First-principles data

Al4GaN5 [Immm] / DFT-PBEsol / formation energy -1.11 eV/atom
TiTaNiAu [P4mm] / DFT-HSE06 (remark: doubtful: it includes the strain energy of another functional's geometry) / formation energy -0.34 eV/atom
BaMgGa3 [I-4m2] / PET-OMAD-S (machine-learned potential) / formation energy -0.40 eV/atom
Ba2AgO2F [R-3m] / DFT-HSE06 / formation energy -2.35 eV/atom
MgTiCuZn [F-43m] / DFT-HSE06 (remark: doubtful: it includes the strain energy of another functional's geometry) / formation energy -0.07 eV/atom
WVC2 [Pmm2] / DFT (LDA) / formation energy -0.15 eV/atom
MgZnNa2F6 [Fm-3m] / vdW-DF3-opt1 / formation energy -2.93 eV/atom
BaRh3Ge2 [P6/mmm] / DFT-r2SCAN / formation energy -0.71 eV/atom